[RPBE] NbSi2 [P3212], neutral Nb-on-Si antisite, 27-atom cell: DOS within ~0.4 eV of EF = 0.351 states/eV per atom
[DFT (PBEsol)] Ta, (110) film, about 9 Å thick: work function Φ = 4.89 eV
[DFT (PBEsol)] tetragonal FeZr2, (1 0 1) surface, 10.4 Å thin film: surface energy = 2.01 J/m²
[DFT-LDA] CuPt-ordered Ga2PAs [R3m], (11-20) surface, 7.8 Å thin film: EA = 4.18 eV